First-principles data

PBE predicts that MnNbAs₂ (P3̄m1, No. 164) (-1% isotropic strain within the (0001) plane) (remark: doubtful: it relaxed to a cell whose proportions differ from the given one's by over 8%) has a D(E) averaged from about 0.2 eV below to about 0.2 eV above E_F of 0.653 states/eV per atom, an average electron speed at the Fermi level of 3.291 10⁵ m/s, a spin polarization near E_F of -35.60 %, a largest on-site spin moment of 3.478 μ_B, a strain energy per atom of 1.516 meV/atom and a ⟨σ_∥⟩ (tension positive) of -1.169 GPa.